Calculated properties

DFT (r2SCAN) gives trigonal Ba5V5O14(10-10) surface (No. 164) a specific surface energy of 0.92 J/m^2.